DFT results

* β-HgS (F-43m): PBEsol GH 15.52 GPa, modulus of elasticity (Hill average) 42.87 GPa, elastic constant C11 70.78 GPa, elastic constant C12 54.65 GPa, elastic constant C44 24.02 GPa, isotropic Poisson ratio (VRH) 0.381 [measured: C11 = 81.3 GPa (cubic), C12 = 62.2 GPa (β, 300 K), C44 = 26.4 GPa (cubic)]
* TaV5CN5 (#156): r2SCAN D(E) averaged from about 0.4 eV below to about 0.4 eV above EF 0.706 states/eV per atom